- 3C-SiC, defect pair of a carbon antisite on the silicon site and aluminum substituting for silicon, 3C polytype, charge -1, Cs symmetry, local vibrational mode: the 3rd highest of 4, in a phonon gap: DFT (r2SCAN) (remark: its lab check passed, but had no case like this) harmonic wavenumber 676 cm-1, harmonic wavenumber (¹³C in place of ¹²C at the defect's C) 672 cm-1
- aqueous-phase reaction of H2O with SiH₂(SiH₃)-SiH₃ (Si cluster model) that breaks the Si-Si bond, neat H₂O, 6 added explicit H₂O, associative route other than the lowest-lying one located: ωB97M-V/C-PCM//B3LYP-D4 (remark: this method missed its lab check) Gibbs energy barrier at 25 °C (largest rise from the reactants or any minimum reached first) 135.7 kJ/mol
- Hf₀.₅Zr₀.₅O₂:(Sc,Mo) in the polar Pca2₁ phase, on 12.5% and 6.25% of cation sites respectively, cell and ions relaxed to zero stress, single Hf₁₃Zr₁₃Sc₄Mo₂O₆₄ SQS cell, single-domain state, 1 along the long axis, 3 along P measured from the fluorite phase: DFT (PBEsol) (remark: not checked against measurements) piezoelectric constant e33 -1.71 C/m², piezoelectric constant e31 -2.27 C/m², piezoelectric constant e32 -1.85 C/m², piezoelectric constant e15 -0.43 C/m², piezoelectric constant e24 0.68 C/m²
- H-decorated N vacancy close to the interface of Si₃N₄ on Si(001), at a depth of 0.3 Å in amorphous Si₃N₄ from interface 1: HISS (remark: one site in one model; the defect moves or rebonds away from this site; the passivant doesn't stay bonded at the defect; includes a wider rearrangement of the stack; not checked against measurements) binding energy (positive if bound) relative to a free H atom (Fermi level at the VBM of Si) 2.55 eV, binding energy (positive if bound) relative to a free H atom (Fermi level at mid-gap of Si) 1.85 eV